Computed values

PET-OMat-S (machine-learned potential) predicts that GeSb2Se2Te2 (space group R-3m) (+2% biaxial strain in the (10-10) plane) has a volume per atom of 28.0 Å³ per atom.
r²SCAN predicts that CdGeAsSb (space group Cc) (on the lattice of CdSnAsSb) has an average nearest-neighbor distance ⟨dNN⟩ of 2.650 Å and an average distance from the Ge site to its 4 nearest neighbors of 2.649 Å.
BEEF-vdW predicts that Na2HgBr4 (space group Cmmm, #65) has a heat of formation of -1.24 eV per atom.
WC gives BaLaPd2Sb2 (space group P-3m1) a heat of formation of -1.04 eV per atom.
PET-MAD-S 1.6 (machine-learned potential) predicts that Cs2MgSnCl6 (space group Fm-3m, #225) has an aggregate compressional wave velocity VP of 3.790 km/s, a polycrystalline shear wave velocity of 2.103 km/s and a θD from the mean sound velocity of 224.3 K.
r²SCAN gives Al3B2As5 (space group I-4m2, #119) a computed minimum direct energy gap of 0.847 eV.
GGA-PBEsol predicts that La3Sb2S (space group P-3m1, #164) (remark: without LO-TO splitting) has a highest Γ-point phonon frequency of 214 cm⁻¹.
r²SCAN predicts that LaNaOSe (space group P4/nmm) (on the lattice of LaAgOSe) has a lowest zone-center optical phonon frequency (negative if imaginary) of 71.91 cm⁻¹, a mean clamped-ion dielectric constant of 4.941, a mean long-wavelength refractive index of 2.223 and a birefringence n∥ − n⊥ relative to the optic axis of -0.108.
HSE06 predicts that Cd2Zn2SeTe3 (space group P3m1, #156) has a computed minimum direct energy gap of 1.049 eV.
N12-SX gives RbO2Cl (space group Cmcm, #63) (-1% biaxial strain in the (001) plane) a computed VBM–CBM gap of 4.37 eV.
MS2 predicts that HgIn2Se2 (space group R-3m) has a conduction-band effective mass of 0.18 m_0.
GGA-PBEsol gives Rb3NbSe4 (space group I-43m, #217) a mh* (harmonic average over directions) of 1.166 m_0.
optB86b-vdW predicts that CsKP2O4 (space group C2, #5) has a computed VBM–CBM gap of 2.84 eV.
GGA-PBEsol gives Al2AsSb (space group P3m1, #156) (remark: without LO-TO splitting) a highest Γ-point phonon frequency of 354 cm⁻¹.
r2SCAN+D3(BJ) predicts that VO2 (space group P6_3/mmc, #194) has a magnetization M of 0.28 Bohr magnetons per atom.
HSE06 predicts that BaLa2O4 (space group Cmcm, #63) has a volume per atom of 18.3 Å³ per atom.